Computed values

C₈H₈O₂Te₂ (space group P1̄, #2), -1% equibiaxial strain in (001)
functional: HSE06+D3
cell volume per atom: 12.2 Å³ per atom

Li3MgW2Pd18 (space group I4mm)
functional: SevenNet-0 (machine-learned potential)
cell volume per atom: 15.2 Å³ per atom

Hf₃Pt (space group Cmcm, #63)
functional: PET-OMat-S (machine-learned potential)
cell volume per atom: 20.7 Å³ per atom

V₂MoIr₉ (space group P4/mmm, #123)
functional: SevenNet-0 (machine-learned potential)
cell volume per atom: 14.4 Å³ per atom

Pb₄ZnSe₃Te₂ (space group R3̄m, #166)
functional: HSE
cell volume per atom: 29.0 Å³ per atom

Ga4AlSb5 (space group Cm), -0.8% biaxial strain in the (11-20) plane
functional: GGA-PBEsol
cell volume per atom: 28.4 Å³ per atom

V₅MnNi₄ (space group P4/mmm, #123)
functional: r²SCAN
remark: doubtful
cell volume per atom: 11.9 Å³ per atom

ZrTiPd₂Si₂ (space group R3m, #160), +2.4% equibiaxial strain in (112̄0)
functional: r2SCAN-L
cell volume per atom: 18.3 Å³ per atom

Ba₄Pt (space group Pm3̄m, #221)
functional: r²SCAN
cell volume per atom: 51.8 Å³ per atom

Zr8C4O (space group P-4m2), +0.5% biaxial strain in the (001) plane
functional: GGA-PBEsol
cell volume per atom: 15.5 Å³ per atom

inverse Heusler Mn₂CoGe, +1.2% [110] uniaxial strain
functional: MACE-MPA-0 (machine-learned potential)
cell volume per atom: 12.0 Å³ per atom

Tl₂MgFCl₃ (space group Immm, #71)
functional: vdW-DF2
cell volume per atom: 25.9 Å³ per atom

WMo2Si2C5 (space group P3m1)
functional: LDA
cell volume per atom: 11.5 Å³ per atom

Ti₆IrBi (space group Pm3̄, #200), under 3 GPa
functional: PET-OMat-S (machine-learned potential)
cell volume per atom: 16.7 Å³ per atom

Pt₃CuAl₃ (space group R3m, #160)
functional: GGA-PBEsol
cell volume per atom: 14.5 Å³ per atom

ordered InP₀.₄Sb₀.₆ (space group Immm, #71)
functional: SevenNet-0 (machine-learned potential)
cell volume per atom: 25.9 Å³ per atom